Computed values

Rh1 Ru3 Sn8 [P422] was studied in HSE06 (remark: without LO-TO splitting), where its highest zone-center phonon frequency equals 243 cm-1. InGa2AlSb4 [R3m] was studied in GGA-PBEsol (remark: without LO-TO splitting), where its highest zone-center phonon frequency equals 314 cm-1. Within mBEEF, Al2 B2 P3 Sb1 [R3m] is found to have a formation energy of -0.09 eV/atom. Cs2AuBr [Fm-3m] was studied in vdW-DF3-opt2, where its formation energy equals -1.20 eV/atom. Within GGA-PBEsol, Ca1 O6 Sc2 Sn1 [R3] is found to have a density of 4.646 g/cm³, a mean distance to the nearest neighbour of 2.071 Å, a lattice constant a of 5.433 Å, a lattice constant c of 14.46 Å and a mean distance from the Sc site to its 6 nearest neighbours of 2.128 Å. Within r²SCAN, Ru3 Ti1 [Pm-3m] is found to have a bulk modulus of 269 GPa. Au1 Pd1 Pt1 Ti1 [I-4m2] was studied in HSE06, where its calculated band gap equals 0.00 eV. Cd4 S2 Se1 Te1 [P-4m2] was studied in GGA-PBEsol, where its bulk modulus equals 53 GPa. Ir2 Pt1 Ti3 [P4/mmm] (biaxially strained by +2.4% in the (001) plane) was studied in AM05, where its calculated band gap equals 0.00 eV. Within PET-MAD-S 1.6 (machine-learned potential), Ag1 Au2 In1 [P4/mmm] is found to have an elastic constant C44 of 19.25 GPa and a Poisson's ratio (Hill average) of 0.433. Ge1 Pd4 Si1 [P4/mmm] was studied in GGA-PBEsol, where its volume equals 15.6 Å³/atom. Cl1 Li1 Mg1 Se1 [R3m] was studied in PET-OMAD-S (machine-learned potential) (remark: without LO-TO splitting), where its highest zone-center phonon frequency equals 343 cm-1. Al3 Ru6 Ta1 Zr2 [Cmmm] was studied in GGA-PBEsol, where its density of states within about 0.4 eV of the Fermi level equals 0.447 states/eV per atom, its shear modulus (Hill average) equals 95.56 GPa, its Young's modulus (Hill average) equals 250.4 GPa, its Poisson's ratio (Hill average) equals 0.310, its longitudinal speed of sound in a polycrystal equals 5.956 km/s and its transverse speed of sound in a polycrystal equals 3.124 km/s. MgCd3S4 [R3m] was studied in HISS, where its calculated band gap equals 2.95 eV. Ag1 K1 S1 Se1 Zn1 [P-1] was studied in SOGGA, where its calculated band gap equals 1.52 eV. Nb1 Ru1 Si1 [P-6m2] (biaxially strained by +3% in the (10-10) plane) was studied in r²SCAN+rVV10, where its density of states within about 0.2 eV of the Fermi level equals 0.553 states/eV per atom, its mean Fermi velocity equals 5.082 10⁵ m/s, its energy relative to the unstrained cell equals 29.99 meV/atom and its mean in-plane stress, positive in tension equals 10.24 GPa.